Simulation summary

Formula	Space group	System	Functional	Remark	Result
Mg1 O8 Ti4	I4̄m2, No. 119	neutral Mg on the Ti site (Mg_Ti), 26-atom cell	DFT (PBEsol)	-	average DOS within approximately ±0.4 eV of the Fermi level 0.279 states/eV per atom
Mn1 Ni2 O4	Fd3̄m, No. 227	-	MS2	-	average DOS within approximately ±0.4 eV of the Fermi level 0.408 states/eV per atom; spin polarization around the Fermi energy 100 %; maximum local spin moment 3.586 Bohr magnetons
TaMoS2Te2	-	Sc substituting for Ta in a sheet, 1 in 6	rev-vdW-DF2	-	average DOS within approximately ±0.4 eV of the Fermi level 0.561 states/eV per atom
Al1 Fe1 Ru2	R3̄m, No. 166	Ir on the Ru site (Ir_Ru), 1 in 16	MS-B86bl	-	average DOS within approximately ±0.4 eV of the Fermi level 0.586 states/eV per atom; spin polarization around the Fermi energy -1.21 %; M_tot per cell 0.110 Bohr magnetons; maximum local spin moment 2.893 Bohr magnetons
C4 V3 Zr1	R3̄m, No. 166	-	MS-PBEl	-	average DOS within approximately ±0.4 eV of the Fermi level 0.462 states/eV per atom
As1 La1 Sb1 Y1	R3m, No. 160	neutral Sb vacancy (V_Sb), 28-atom cell	DFT (PBEsol)	-	average DOS within approximately ±0.4 eV of the Fermi level 0.324 states/eV per atom
BaIrRh2In4	C2/m	-	DFT (PBEsol)	-	average DOS within approximately ±0.4 eV of the Fermi level 0.548 states/eV per atom
Al2 C4 Ta5 Zr1	P3̄m1, No. 164	Hf on the Ta site (Hf_Ta) (site 3 of 3), 1 in 20	DFT (PBEsol)	-	average DOS within approximately ±0.4 eV of the Fermi level 0.271 states/eV per atom
PuCl3	P63/m	-	LDA+U	doubtful	average DOS within approximately ±0.4 eV of the Fermi level 0.658 states/eV per atom; spin polarization around the Fermi energy 100 %
PdF5	C2/c	neutral Pd vacancy, 36-atom cell	rVV10	-	average DOS within approximately ±0.4 eV of the Fermi level 0.899 states/eV per atom
C1 N2 Nb1 Ti2	I4/mmm, No. 139	neutral C self-interstitial (Cᵢ), 30-atom cell	r²SCAN+rVV10	-	average DOS within approximately ±0.4 eV of the Fermi level 0.338 states/eV per atom
Ni1 Sr3	P6₃22, No. 182	-	HSE06 hybrid DFT	doubtful: the average over energy may be far from the value at the Fermi level itself, and can even change the other way	average DOS within approximately ±0.4 eV of the Fermi level 0.564 states/eV per atom
Co3 Ru3 W2	P6̄m2, No. 187	vanadium on the W site (site 2 of 2), 1 in 6	r²SCAN+SOC	-	average DOS within approximately ±0.4 eV of the Fermi level 0.919 states/eV per atom
Mo1 Pt1 Se6 V1	-	neutral Se vacancy (Vac_Se) (next to 2 Mo and 1 V) in a sheet, 27-atom cell	MS-PBEl	-	average DOS within approximately ±0.4 eV of the Fermi level 0.370 states/eV per atom
TaPtSSe3	P3m1	Cl substituting for Se (site 3 of 3), 1 in 12	rev-vdW-DF2	-	average DOS within approximately ±0.4 eV of the Fermi level 0.427 states/eV per atom
C40 TaSi2	P6422	-	TPSS	-	average DOS within approximately ±0.4 eV of the Fermi level 0.294 states/eV per atom
MgZr6Bi2	P31m	neutral Mg interstitial, 27-atom cell	HSEsol	-	average DOS within approximately ±0.4 eV of the Fermi level 0.543 states/eV per atom
La2Pt3InGa4	P-4m2	-	r²SCAN+SOC	-	average DOS within approximately ±0.4 eV of the Fermi level 0.522 states/eV per atom
Ba2 Pd4 Sb3 Sc1	C222, No. 21	-	HSE06 hybrid DFT	-	average DOS within approximately ±0.4 eV of the Fermi level 0.424 states/eV per atom
Al2 Cu4 Mn1 Zn1	P4/mmm, No. 123	neutral Cu vacancy (V_Cu), 32-atom cell	EV93	-	average DOS within approximately ±0.4 eV of the Fermi level 0.371 states/eV per atom; spin polarization around the Fermi energy -19.12 %; M_tot per cell 13.31 Bohr magnetons; maximum local spin moment 3.348 Bohr magnetons
Be3 Nb1	R3̄m, No. 166	-	DFT-LDA	-	average DOS within approximately ±0.4 eV of the Fermi level 0.336 states/eV per atom
SrAg2BiF8	P-1	-	r²SCAN-L	-	average DOS within approximately ±0.4 eV of the Fermi level 0.510 states/eV per atom
SrRh6GeAs3	P-6m2	neutral As vacancy, 33-atom cell	HSE06 hybrid DFT	-	average DOS within approximately ±0.4 eV of the Fermi level 0.342 states/eV per atom
TiNi2Pd	P4/mmm	-	MS0	doubtful: the average over energy may be far from the value at the Fermi level itself, and can even change the other way	average DOS within approximately ±0.4 eV of the Fermi level 0.607 states/eV per atom